formula; space group; case; functional; remark; E_b (positive if bound) [eV]
Cu; Fm-3m; Al-P pair (Al on Cu's site and P on Cu's site), 108-site supercell, 3.65 Å apart, on lattice sites 3.57 Å apart, sharing 4 host neighbours; PBEsol on rescaled r2SCAN geometries; "the same calculation in r2SCAN missed its lab check on indium's pairs in Cu and Ag; may not be converged with the k-mesh"; -0.036
Al; Fm-3m; Cu-Cu pair (Cu on Al's site), 108-site supercell, 4.86 Å apart, on lattice sites 4.88 Å apart, sharing 2 host neighbours; RPBE on rescaled r2SCAN geometries; "the same calculation in r2SCAN missed its lab check on indium's pairs in Cu and Ag; takes r2SCAN's k-mesh correction, which is too large for this functional; may not be converged with the k-mesh"; 0.022